DFT results

formula  system  functional  remark  harmonic wavenumber (intensity-weighted mean) [cm-1]
a-SiO2 terminated by OH at an areal density of 4.1 nm⁻²  band of the bend of OH bonded to Si (mixed with the Si-O stretch of OH bonded to Si; 2 modes per cell) at the reacting site after the step O-H* + O-HfI3* → (O)2HfI2* + HI (earlier: HfI4 binds at O-H and loses I as HI), lateral cell size 1.5 nm²  r2SCAN+rVV10  such values missed their lab check in r2SCAN+rVV10; one small patch, and a learned potential made the glass; the product may have lower forms; less sure, as it couples to atoms that were held  887